Within r²SCAN on r²SCAN+rVV10 geometries, a surface Rh atom (bonded to 9 Rh, and to Cl of the adsorbate; 0.1 Å above the adsorbate-free surface's top heavy atom; one of 4 alike) beside intact adsorbed NbCl5 on adsorbate-free Rh(111) (θ = 1.01 nm⁻²) (remark: at best metastable, as a reacted form is lower) is found to have a ground-state partial charge on Rh from Bader analysis of 0.06 e and a final-state partial charge on Rh from Bader analysis, including the charge of the core hole of -0.06 e.